Relaxed structures from a DFT study of these cases:
- an As vacancy with added 2 H near the interface of Al2O3 on cation-terminated In0.5Ga0.5As(001)
- an As vacancy near the interface of Al2O3 on cation-terminated In0.5Ga0.5As(001)

They can include metastable forms and reference structures, such as a clean host or a free molecule. Learned potentials proposed many of the starting structures, and made any amorphous part.

A periodic cell (Al58As47Ga28H4In28O98, net moment 1 μB), relaxed in r2SCAN:
263
Lattice="11.849 0 0 0 11.7451 0 0.4268 0.5867 31.418" pbc="T T T"
In 6.526 5.641 0.02
In 0.471 0.131 0.054
Ga 9.101 3.15 0.101
O 7.883 10.605 0.129
Ga 2.666 3.334 0.252
In 11.442 6.608 0.271
In 6.144 0.073 0.463
Ga 2.911 9.187 0.846
Ga 8.983 9.286 0.85
As 4.387 4.761 1.532
As 7.655 1.83 1.664
As 10.259 4.728 1.669
As 1.681 1.688 1.834
As 1.552 7.49 1.833
As 7.535 7.486 1.752
As 10.555 10.798 1.886
As 4.424 10.645 2.006
In 0.052 3.24 3.141
In 5.931 3.286 3.093
Ga 9.029 0.384 3.234
Ga 3.107 6.109 3.204
Ga 8.886 6.095 3.255
In 6.001 8.983 3.297
In 0.086 9.136 3.327
Ga 3.012 0.365 3.405
As 7.639 10.565 4.639
As 4.466 1.817 4.734
As 10.31 1.86 4.732
As 1.688 4.668 4.654
As 7.524 4.652 4.71
As 10.299 7.596 4.69
As 4.335 7.615 4.752
As 1.688 10.568 4.81
In 0.093 6.16 6.15
In 6.043 0.266 6.161
In 11.892 0.334 6.186
Ga 3.042 3.244 6.172
Ga 8.922 3.25 6.208
In 5.975 6.155 6.194
Ga 8.96 9.1 6.151
Ga 3.027 9.102 6.256
As 1.673 1.789 7.644
As 10.321 4.711 7.644
As 7.58 7.654 7.635
As 10.303 10.575 7.636
As 7.59 1.756 7.679
As 4.38 4.693 7.67
As 1.643 7.633 7.689
As 4.419 10.58 7.666
Ga 3.036 0.315 9.106
Ga 8.967 0.29 9.135
In 5.98 3.227 9.148
In 11.914 3.24 9.131
Ga 3.012 6.146 9.131
Ga 8.952 6.186 9.096
In 5.984 9.091 9.147
In 11.888 9.132 9.143
As 4.375 1.762 10.62
As 10.347 1.753 10.616
As 1.652 4.703 10.622
As 7.593 4.726 10.586
As 4.381 7.591 10.599
As 10.316 7.614 10.594
As 1.632 10.648 10.584
As 7.585 10.573 10.594
Ga 8.991 3.27 12.034
Ga 2.966 9.091 11.96
Ga 8.934 9.077 12.031
In 6.026 0.327 12.074
Ga 2.996 3.217 12.091
In 5.974 6.136 12.119
In 11.912 6.169 12.11
In 11.971 0.383 12.182
As 4.336 10.541 13.381
As 7.628 1.849 13.509
As 7.6 7.613 13.547
As 1.619 7.718 13.54
As 10.329 10.527 13.467
As 4.352 4.636 13.589
As 10.348 4.675 13.59
As 1.637 1.94 13.741
Ga 9.046 0.336 14.854
Ga 2.971 6.19 14.943
In 5.912 9.113 14.87
Ga 3.008 11.951 14.874
Ga 8.995 6.147 15.044
In 5.981 3.191 15.075
In 11.717 9.002 15.084
In 11.887 3.482 15.409
As 7.579 10.654 16.166
As 1.598 10.552 16.326
As 4.609 1.332 16.387
As 4.49 7.498 16.364
As 10.386 1.588 16.539
As 7.673 4.564 16.544
As 10.385 7.381 16.685
H 2.871 4.248 17.127
In 1.034 5.55 17.441
Ga 2.878 8.843 17.532
Ga 8.798 9.051 17.496
Ga 3.3 2.839 17.669
In 6.428 6.461 17.803
In 0.423 0.415 18.031
Ga 8.92 2.86 18.025
O 1.5 7.607 18.091
In 6.417 11.991 18.097
O 7.342 8.22 18.414
O 1.79 2.01 18.581
O 7.915 1.504 18.936
O 4.509 3.185 19.043
H 9.671 3.746 19.05
O 3.305 9.788 18.981
O 8.773 10.201 19.084
H 3.174 0.831 19.176
O 3.526 5.922 19.44
O 0.85 4.616 19.535
Al 0.859 8.168 19.603
O 3.966 0.666 19.718
O 5.927 10.523 19.743
Al 4.724 4.75 19.791
O 6.185 5.78 19.803
O 11.327 9.216 19.785
Al 7.288 9.36 19.786
Al 1.249 2.95 19.994
O 11.722 11.678 19.981
Al 10.2 10.646 20.114
Al 4.146 10.66 20.165
O 11.779 6.999 20.588
Al 4.412 2.227 20.689
O 11.563 2.498 20.746
Al 8.05 1.436 20.754
O 2.212 8.209 20.795
O 6.293 2.103 20.927
Al 3.169 6.758 20.887
O 9.638 0.514 21.091
O 2.656 2.928 21.088
Al 0.502 5.455 21.054
O 7.186 8.245 21.205
O 4.842 3.987 21.413
Al 6.246 6.701 21.35
Al 10.905 8.376 21.415
O 8.593 3.077 21.474
O 9.533 9.62 21.462
Al 11.497 0.835 21.611
O 3.265 10.5 21.777
Al 10.346 3.251 21.862
Al 6.757 3.655 21.913
O 2.151 5.605 21.85
O 4.58 6.929 21.934
O 7.425 11.884 21.944
O 11 4.893 22.093
O 4.361 1.075 22.199
Al 2.146 9.166 22.31
O 1.321 0.888 22.364
Al 3.084 4.094 22.428
O 6.98 5.426 22.351
O 9.834 7.393 22.474
Al 8.443 8.584 22.539
O 0.334 9.064 22.492
Al 6.05 1.031 22.631
Al 9.043 11.46 22.8
Al 2.902 11.971 22.858
O 10.911 11.443 23.017
O 11.074 2.305 23.181
O 6.57 2.668 23.361
Al 10.339 5.983 23.388
O 2.846 8.066 23.546
O 1.64 3.748 23.593
O 4.174 4.773 23.675
O 8.568 9.965 23.72
Al 1.121 2.04 23.76
Al 3.817 6.57 23.775
Al 11.866 10.244 23.805
O 8.897 1.167 23.929
O 7.582 7.689 23.855
Al 7.37 5.968 24.015
O 1.856 10.361 23.993
O 9.022 5.158 24.196
O 2.844 1.272 24.346
O 11.767 6.344 24.387
O 6.24 12.182 24.392
Al 7.394 1.76 24.602
Al 1.202 5.102 24.714
O 5.256 6.809 24.746
Al 10.367 1.678 24.864
Al 2.426 8.976 25.014
Al 8.183 8.934 25.132
O 12.139 1.447 25.198
Al 5.076 4.708 25.223
O 6.85 4.806 25.23
O 2.642 5.95 25.23
O 11.055 9.562 25.209
O 6.372 9.543 25.412
O 9.48 7.576 25.559
O 10.285 3.356 25.748
Al 8.588 4.138 25.693
Al 11.416 7.767 25.664
Al 3.732 1.484 25.872
O 4.657 3.059 25.942
Al 5.409 8.156 25.897
Al 6.112 11.224 25.875
O 7.872 2.526 26.061
O 1.268 8.32 26.143
O 3.738 8.782 26.152
O 9.785 0.503 26.258
O 1.06 4.311 26.299
O 4.609 11.829 26.542
O 8.618 9.713 26.708
Al 10.316 10.511 26.683
Al 0.771 1.06 26.82
O 4.559 5.38 26.898
Al 2.644 5.123 27.002
O 11.172 6.578 27.029
O 12.126 11.184 27.041
O 2.424 1.51 27.109
Al 11.444 3.676 27.08
Al 9.405 6.659 27.057
O 6.609 7.475 27.073
O 8.774 5.037 27.239
O 6.98 12.063 27.216
Al 8.5 1.278 27.36
Al 2.617 8.126 27.545
Al 4.885 3.682 27.713
O 11.576 2.078 27.85
O 1.944 6.481 27.954
Al 7.657 8.842 28.042
Al 5.628 6.341 28.115
O 3.13 3.831 28.194
O 10.847 9.462 28.203
O 4.195 7.599 28.347
O 6.307 4.622 28.448
Al 12.138 6.225 28.433
O 6.087 9.715 28.443
Al 5.439 12.135 28.357
O 4.937 2.117 28.46
O 8.854 2.672 28.526
O 8.889 7.464 28.474
Al 12.232 10.436 28.606
Al 3.101 1.979 28.747
Al 8.049 4.222 28.71
O 11.775 4.512 28.674
O 1.982 9.546 28.654
O 9.257 12.056 28.816
O 3.732 11.923 29.141
Al 10.572 1.435 29.215
Al 5.2 8.575 29.416
Al 10.018 8.486 29.46
O 8.462 9.509 29.523
O 6.173 7.111 29.742
O 11.462 7.198 29.671
Al 3.037 10.49 29.744
O 11.769 11.793 29.704
Al 8.089 11.168 29.785
O 6.534 12.044 29.834
O 1.738 2.155 29.908
Al 0.653 3.558 30.018
O 8.338 4.755 30.427
O 10.907 2.696 30.562
O 4.18 9.386 30.57
H 4.131 3.28 30.694
O 1.496 4.677 31.067
O 10.469 8.815 31.185
O 2.14 10.791 31.227

A periodic cell (Al58As47Ga28H4In28O98, charge -2, net moment 1 μB), relaxed in r2SCAN:
263
Lattice="11.849 0 0 0 11.7451 0 0.4268 0.5867 31.418" pbc="T T T"
In 0.465 0.131 0.046
In 6.614 5.526 0.007
Ga 9.152 3.132 0.08
O 7.904 10.613 0.119
Ga 2.666 3.423 0.332
In 11.425 6.596 0.3
In 6.163 0.078 0.449
Ga 2.91 9.188 0.863
Ga 8.971 9.28 0.889
As 7.625 1.882 1.648
As 4.273 4.937 1.568
As 10.219 4.741 1.693
As 1.641 1.718 1.833
As 7.46 7.561 1.769
As 1.496 7.542 1.868
As 10.523 10.845 1.883
As 4.409 10.686 2.002
In 5.859 3.399 3.007
Ga 8.976 0.427 3.226
In 11.873 3.276 3.158
Ga 8.823 6.17 3.24
Ga 2.992 6.137 3.27
In 5.988 9.049 3.332
In 0.044 9.202 3.336
Ga 2.986 0.416 3.394
As 4.438 1.899 4.702
As 10.263 1.899 4.734
As 1.6 4.712 4.726
As 7.474 4.698 4.687
As 10.256 7.654 4.694
As 7.597 10.642 4.681
As 4.282 7.678 4.761
As 1.664 10.622 4.814
In 5.993 0.362 6.159
In 11.858 0.384 6.181
Ga 3.009 3.292 6.174
Ga 8.871 3.304 6.194
In 5.934 6.21 6.174
In 11.873 6.227 6.183
Ga 8.924 9.157 6.155
Ga 2.996 9.159 6.266
As 1.637 1.843 7.642
As 7.546 7.7 7.629
As 10.273 10.627 7.644
As 7.546 1.825 7.692
As 4.35 4.75 7.669
As 10.262 4.762 7.65
As 1.602 7.697 7.701
As 4.378 10.66 7.664
Ga 8.931 0.349 9.129
Ga 2.996 0.385 9.11
In 11.873 3.296 9.12
Ga 2.982 6.209 9.123
Ga 8.915 6.239 9.102
In 5.957 9.163 9.115
In 5.945 3.299 9.165
In 11.854 9.193 9.163
As 4.336 1.826 10.628
As 10.307 1.811 10.609
As 1.618 4.759 10.605
As 7.575 4.785 10.597
As 4.359 7.669 10.567
As 10.284 7.66 10.605
As 7.555 10.626 10.584
As 1.585 10.736 10.589
Ga 2.951 9.188 11.915
Ga 8.899 9.13 12.033
In 6.002 0.388 12.067
Ga 2.947 3.283 12.095
Ga 8.965 3.319 12.051
In 5.974 6.234 12.084
In 11.898 6.216 12.117
In 11.911 0.455 12.204
As 4.321 10.6 13.369
As 7.602 1.889 13.517
As 4.373 4.721 13.508
As 1.632 7.817 13.462
As 10.26 10.587 13.481
As 10.336 4.712 13.606
As 7.565 7.694 13.566
As 1.566 2.021 13.749
Ga 2.972 0.286 14.828
Ga 3.08 6.346 14.801
Ga 8.954 0.352 14.921
In 5.916 9.236 14.915
In 5.932 3.254 15.043
Ga 8.967 6.19 15.034
In 11.702 9.043 15.027
In 11.77 3.481 15.509
H 1.995 5.674 15.737
As 4.543 1.414 16.315
As 1.603 10.556 16.262
As 7.45 10.788 16.326
As 4.516 7.573 16.355
As 7.674 4.548 16.516
As 10.376 1.5 16.591
As 10.375 7.443 16.644
H 2.745 4.261 17.284
Ga 2.831 8.833 17.517
Ga 8.763 9.095 17.457
In 0.857 5.461 17.561
Ga 3.233 2.811 17.709
In 6.416 6.421 17.776
Ga 8.884 2.776 18.03
In 0.528 0.344 18.074
O 1.491 7.538 18.09
In 6.102 0.346 18.312
O 7.391 8.137 18.376
O 1.696 2.049 18.558
O 7.859 1.458 18.954
O 4.536 3.178 19.006
H 9.597 3.71 19.045
O 3.063 9.832 18.991
O 8.783 10.123 19.118
O 3.56 5.912 19.463
O 4.35 0.618 19.607
O 0.851 4.593 19.62
Al 0.932 8.166 19.618
O 5.842 10.255 19.715
Al 4.743 4.72 19.787
O 6.21 5.745 19.794
O 11.367 9.182 19.795
Al 7.282 9.259 19.753
Al 1.243 2.913 20.021
O 11.728 11.642 19.997
Al 10.216 10.598 20.113
Al 4.098 10.669 20.09
Al 4.445 2.135 20.604
O 11.849 6.986 20.623
Al 8.07 1.411 20.761
O 11.557 2.46 20.766
O 2.27 8.175 20.829
O 6.331 2.103 20.948
Al 3.22 6.728 20.918
O 9.649 0.476 21.1
O 2.683 2.879 21.062
Al 0.554 5.447 21.123
O 7.261 8.166 21.195
Al 6.286 6.655 21.343
O 4.855 3.958 21.404
Al 10.955 8.355 21.428
O 8.623 3.049 21.496
O 9.588 9.602 21.497
Al 11.501 0.8 21.619
O 3.246 10.517 21.747
Al 10.367 3.231 21.884
Al 6.768 3.624 21.922
O 2.212 5.576 21.893
O 7.425 11.848 21.931
O 4.634 6.897 21.957
O 11.038 4.868 22.127
O 4.361 1.089 22.194
Al 2.188 9.158 22.323
O 1.327 0.867 22.369
Al 3.152 4.032 22.411
O 7.01 5.385 22.353
O 9.882 7.367 22.487
Al 8.481 8.543 22.537
O 0.376 9.047 22.505
Al 6.053 1.013 22.609
Al 9.055 11.41 22.788
Al 2.921 11.973 22.834
O 10.928 11.419 23.044
O 11.092 2.279 23.198
O 6.581 2.639 23.372
Al 10.372 5.962 23.41
O 1.678 3.708 23.584
O 2.895 8.045 23.556
O 4.213 4.728 23.682
O 8.577 9.926 23.723
Al 1.139 2.01 23.765
Al 3.852 6.529 23.771
Al 11.897 10.22 23.82
O 8.907 1.119 23.921
O 7.613 7.645 23.854
Al 7.399 5.927 24.014
O 1.884 10.329 24.014
O 9.051 5.117 24.187
O 2.863 1.244 24.344
O 11.809 6.309 24.399
O 6.243 12.142 24.374
Al 7.406 1.713 24.592
Al 1.247 5.059 24.71
Al 10.391 1.618 24.848
O 5.282 6.764 24.76
Al 2.459 8.945 25.024
Al 8.202 8.889 25.132
O 12.164 1.39 25.196
Al 5.108 4.678 25.232
O 6.884 4.766 25.229
O 2.681 5.91 25.237
O 11.083 9.519 25.216
O 6.388 9.497 25.409
O 9.516 7.529 25.55
O 10.317 3.302 25.731
Al 8.625 4.086 25.669
Al 11.454 7.73 25.673
Al 3.755 1.453 25.866
O 4.688 3.024 25.945
Al 5.428 8.113 25.912
Al 6.12 11.181 25.854
O 7.899 2.477 26.048
O 1.301 8.282 26.15
O 3.765 8.749 26.167
O 9.812 12.185 26.235
O 1.092 4.269 26.292
O 4.623 11.789 26.531
O 8.637 9.66 26.71
Al 10.338 10.459 26.692
Al 0.799 1.013 26.819
O 4.597 5.343 26.915
Al 2.674 5.088 27.013
O 11.205 6.556 27.043
O 12.151 11.138 27.047
O 2.449 1.475 27.104
Al 11.471 3.632 27.069
Al 9.439 6.623 27.057
O 6.639 7.434 27.071
O 8.834 4.989 27.202
O 6.996 12.014 27.191
Al 8.53 1.202 27.327
Al 2.641 8.089 27.559
Al 4.926 3.64 27.718
O 11.609 2.036 27.836
O 1.963 6.442 27.963
Al 7.665 8.794 28.05
Al 5.678 6.297 28.133
O 3.165 3.793 28.193
O 10.861 9.427 28.219
Al 5.457 12.084 28.347
O 6.378 4.56 28.422
O 4.214 7.559 28.355
O 6.089 9.673 28.445
O 4.962 2.071 28.459
O 8.948 2.59 28.466
Al 12.157 6.191 28.458
O 8.913 7.429 28.467
Al 0.395 10.405 28.622
Al 3.126 1.943 28.745
Al 8.134 4.145 28.656
O 11.802 4.471 28.663
O 1.995 9.508 28.665
O 9.278 11.986 28.789
O 3.753 11.879 29.129
Al 10.563 1.42 29.186
Al 5.216 8.527 29.439
Al 10.022 8.453 29.478
O 8.461 9.467 29.529
O 6.205 7.074 29.736
O 11.477 7.175 29.688
O 11.775 11.771 29.698
Al 3.053 10.457 29.751
Al 8.108 11.131 29.784
O 6.556 12.012 29.817
O 1.768 2.126 29.9
Al 0.682 3.525 30.016
O 8.55 4.678 30.288
O 10.949 2.646 30.559
O 4.186 9.352 30.585
H 4.12 3.339 30.769
O 1.481 4.679 31.058
O 10.451 8.797 31.206
O 2.15 10.791 31.222

A periodic cell (Al58As47Ga28H4In28O98, charge +1), relaxed in r2SCAN:
263
Lattice="11.849 0 0 0 11.7451 0 0.4268 0.5867 31.418" pbc="T T T"
In 6.536 5.635 0.017
In 0.48 0.122 0.052
Ga 9.109 3.143 0.102
O 7.896 10.603 0.133
Ga 2.67 3.327 0.246
In 11.454 6.602 0.272
In 6.154 0.068 0.464
Ga 2.921 9.178 0.848
Ga 8.996 9.283 0.85
As 4.399 4.752 1.528
As 7.667 1.822 1.667
As 10.273 4.72 1.669
As 1.696 1.678 1.832
As 1.566 7.479 1.835
As 7.55 7.478 1.75
As 10.569 10.792 1.887
As 4.437 10.636 2.007
In 0.068 3.232 3.131
In 5.944 3.281 3.084
Ga 9.044 0.379 3.23
Ga 3.126 6.1 3.197
Ga 8.902 6.088 3.249
In 6.017 8.975 3.288
In 0.103 9.129 3.318
Ga 3.028 0.359 3.399
As 1.708 4.656 4.649
As 7.657 10.555 4.635
As 4.484 1.811 4.73
As 10.328 1.853 4.73
As 7.542 4.642 4.706
As 4.355 7.607 4.75
As 10.317 7.59 4.686
As 1.707 10.558 4.805
In 6.065 0.262 6.145
In 0.119 6.154 6.131
Ga 8.982 9.094 6.14
In 11.911 0.324 6.171
Ga 3.061 3.234 6.163
Ga 8.94 3.244 6.198
In 5.999 6.15 6.18
Ga 3.048 9.095 6.243
As 1.696 1.772 7.639
As 10.348 4.705 7.63
As 7.606 7.646 7.63
As 10.325 10.57 7.634
As 7.613 1.745 7.674
As 4.403 4.689 7.66
As 1.664 7.628 7.681
As 4.444 10.573 7.655
Ga 3.062 0.299 9.09
Ga 8.99 0.283 9.127
In 5.997 3.216 9.126
In 11.929 3.222 9.107
Ga 3.041 6.146 9.108
Ga 8.992 6.184 9.073
In 6.017 9.096 9.126
In 11.911 9.126 9.129
As 4.4 1.746 10.609
As 10.373 1.743 10.616
As 1.674 4.694 10.593
As 7.643 4.703 10.55
As 4.411 7.595 10.582
As 10.341 7.614 10.594
As 1.652 10.642 10.583
As 7.613 10.567 10.595
Ga 3.01 9.107 11.938
Ga 2.99 3.192 12.042
Ga 9.017 3.257 12.027
In 6.065 6.154 12.04
Ga 8.964 9.078 12.031
In 6.053 0.322 12.066
In 11.931 6.138 12.075
In 11.997 0.381 12.184
As 4.355 10.549 13.389
As 7.658 1.837 13.508
As 4.468 4.571 13.486
As 1.63 7.713 13.52
As 10.37 10.51 13.48
As 10.361 4.681 13.582
As 7.619 7.623 13.553
As 1.663 1.948 13.747
Ga 3.369 6.397 14.561
Ga 9.075 0.329 14.851
In 5.935 9.13 14.879
Ga 3.036 11.961 14.889
Ga 9.005 6.149 15.032
In 6.033 3.168 15.102
In 11.754 9.017 15.133
In 11.894 3.49 15.39
As 7.576 10.684 16.184
As 4.601 1.366 16.411
As 4.502 7.47 16.386
As 1.631 10.565 16.362
As 10.41 1.601 16.54
As 7.712 4.565 16.548
As 10.366 7.399 16.692
H 2.833 4.296 17.092
Ga 2.851 8.8 17.546
Ga 8.782 9.075 17.512
In 0.742 5.53 17.594
Ga 3.277 2.904 17.665
In 6.476 6.439 17.831
Ga 8.944 2.853 18.043
In 0.425 0.433 18.054
O 1.461 7.579 18.098
In 6.402 12.015 18.133
O 7.323 8.235 18.416
O 1.77 2.058 18.571
O 7.93 1.512 18.941
O 4.494 3.201 19.041
H 9.706 3.758 19.044
O 3.394 9.714 18.973
H 3.194 0.83 19.137
O 8.772 10.208 19.089
O 3.522 5.932 19.455
O 0.805 4.619 19.594
Al 0.845 8.162 19.621
O 3.966 0.657 19.701
Al 4.715 4.758 19.807
O 6.185 5.778 19.814
O 11.322 9.218 19.792
Al 7.289 9.369 19.807
O 5.941 10.546 19.758
Al 1.236 2.947 20.022
O 11.721 11.683 19.989
Al 10.198 10.65 20.13
Al 4.151 10.65 20.168
O 11.76 6.992 20.596
Al 4.407 2.225 20.691
Al 8.047 1.437 20.769
O 11.546 2.496 20.758
O 2.199 8.21 20.799
O 6.288 2.103 20.919
Al 3.164 6.764 20.903
O 9.633 0.509 21.097
O 2.652 2.929 21.092
Al 0.489 5.465 21.119
O 7.178 8.244 21.211
O 4.836 3.981 21.419
Al 6.241 6.701 21.368
Al 10.892 8.375 21.429
O 8.588 3.078 21.481
O 9.517 9.612 21.459
Al 11.486 0.84 21.636
O 3.255 10.496 21.766
Al 10.336 3.253 21.885
Al 6.749 3.654 21.923
O 2.148 5.609 21.87
O 4.577 6.926 21.944
O 7.419 11.884 21.95
O 10.983 4.893 22.132
O 4.356 1.064 22.189
Al 2.139 9.166 22.321
O 1.318 0.888 22.368
Al 3.079 4.089 22.442
O 6.968 5.423 22.365
O 9.826 7.393 22.487
O 0.326 9.059 22.497
Al 6.041 1.021 22.64
Al 8.435 8.58 22.551
Al 9.034 11.46 22.816
Al 2.895 11.963 22.86
O 10.904 11.432 23.02
O 11.07 2.288 23.184
O 6.559 2.657 23.363
Al 10.316 5.993 23.425
O 2.845 8.061 23.549
O 1.632 3.744 23.597
O 4.173 4.763 23.684
O 8.566 9.963 23.727
Al 1.124 2.033 23.773
Al 3.815 6.562 23.794
Al 11.862 10.238 23.814
O 8.89 1.167 23.936
O 7.579 7.687 23.863
Al 7.333 5.971 24.04
O 1.857 10.355 23.988
O 8.997 5.16 24.215
O 2.845 1.265 24.347
O 11.765 6.344 24.397
O 6.233 12.174 24.397
Al 7.385 1.755 24.611
Al 1.197 5.1 24.724
O 5.272 6.801 24.741
Al 10.362 1.672 24.877
Al 2.429 8.971 25.018
Al 8.184 8.929 25.142
O 12.136 1.439 25.205
Al 5.068 4.677 25.233
O 6.836 4.785 25.242
O 2.642 5.946 25.233
O 11.054 9.557 25.217
O 6.375 9.536 25.417
O 9.484 7.568 25.561
Al 8.58 4.131 25.702
Al 11.419 7.766 25.677
O 10.283 3.352 25.75
Al 3.728 1.466 25.881
Al 5.414 8.147 25.902
Al 6.11 11.213 25.883
O 4.653 3.039 25.951
O 7.87 2.517 26.07
O 1.27 8.317 26.148
O 3.743 8.768 26.152
O 9.783 0.496 26.261
O 1.061 4.303 26.304
O 4.604 11.812 26.548
O 8.62 9.704 26.717
Al 10.316 10.505 26.694
Al 0.767 1.052 26.829
O 4.557 5.365 26.899
Al 2.645 5.112 27.013
O 11.173 6.571 27.034
O 12.123 11.176 27.048
O 2.421 1.498 27.115
Al 11.442 3.67 27.085
Al 9.406 6.65 27.061
O 6.614 7.462 27.074
O 8.773 5.029 27.247
O 6.977 12.055 27.22
Al 8.497 1.267 27.366
Al 2.62 8.117 27.549
Al 4.885 3.669 27.724
O 11.574 2.072 27.855
O 1.945 6.473 27.958
Al 5.631 6.33 28.116
Al 7.66 8.83 28.05
O 3.13 3.819 28.202
O 10.849 9.451 28.209
O 4.199 7.588 28.348
Al 12.139 6.216 28.438
O 6.091 9.705 28.446
Al 5.44 12.122 28.365
O 4.938 2.104 28.468
O 8.855 2.661 28.535
O 6.307 4.611 28.454
O 8.892 7.454 28.479
Al 12.234 10.426 28.612
Al 8.049 4.212 28.716
O 11.776 4.504 28.679
O 1.984 9.535 28.658
Al 3.102 1.965 28.753
O 9.26 12.043 28.816
O 3.733 11.912 29.149
Al 10.569 1.428 29.219
Al 5.203 8.564 29.418
Al 10.022 8.475 29.466
O 8.464 9.496 29.535
O 6.178 7.102 29.743
O 11.463 7.187 29.677
Al 3.039 10.477 29.748
O 11.771 11.786 29.708
Al 8.094 11.157 29.789
O 6.539 12.031 29.839
O 1.742 2.147 29.916
Al 0.655 3.55 30.021
O 8.342 4.746 30.432
O 10.91 2.689 30.568
O 4.184 9.374 30.573
H 4.142 3.28 30.692
O 1.499 4.669 31.071
O 10.483 8.81 31.189
O 2.145 10.778 31.234
